monoclinic mercury zinc telluride Hg2ZnTe3 (No. 5) / DFT-PBE / elastic Debye temperature 124.3 K
In2GaP3 (I-4m2) / DFT-PBEsol / elastic Debye temperature 328.4 K
InGa2As2Sb (Imm2) / DFT (LDA) (remark: doubtful) / elastic Debye temperature 276.4 K
TiSi5N8 (R-3m) / GFN1-xTB (tight binding) / elastic Debye temperature 1011 K